1. AlN, substitutional zirconium on the aluminum site paired with substitutional zirconium on the aluminum site, charge +1, spin 1/2, about Cs symmetry, nucleus: Al with 4 N at 1.86 to 1.91 Å, 3.11 Å from the atom with the most spin: PBEsol on HSE06 geometries (remark: the isotropic part lacks core polarization) ²⁷Al isotropic hyperfine coupling constant 2.46 MHz, b(²⁷Al) = (A_∥ − A_iso)/2 3.02 MHz
2. the reaction CH3OH* → CH3O* + H* on Ir(111) precovered with 1.9 acac per nm², 1.61 nm² cell, acac: acetylacetonate: optB88-vdW//rev-vdW-DF2 (remark: not checked against measurements) ΔE_rxn (species adsorbed separately) 0.12 eV
3. α-cristobalite SiO2(101) with 4.9 single silanols per nm², band of the skeletal bend at CH bonded to two C and Hf (mixed with the bend of CH bonded to two C and Hf; skeletal bend at Hf bonded to 10 C, Cl and O; the higher in wavenumber of 2 such; 4 modes per cell) at the reacting site after the step O-H* + HfCp2Cl2 → O-Hf(C5H5)2Cl* + HCl, 1.6 nm² cell: rev-vdW-DF2 (remark: not checked against measurements; the product may have lower forms) surface-normal component of the infrared intensity per cell 1.0 km/mol
4. GaP, substitutional barium on the gallium site: r2SCAN with HSE06 band edges (remark: this method missed its lab check) max. stable charge state q 1 e, q_min (lowest stable charge state) -1 e